DFT results

Crystal; Symmetry; System; Method; Calculated energy gap [eV]
CdSc2SnO6; R3; on the lattice of MgSc2SnO6; DD-RSH-CAM; 5.68
Pb6S2SeTe3; C2/m; +0.75% biaxial strain in the (001) plane; MN12-SX; 1.34
CaAl2Bi2; P63/mmc; -; DFT-HSE06; 0.15
WCd6; Fm-3m; -; optB88-vdW; 0.00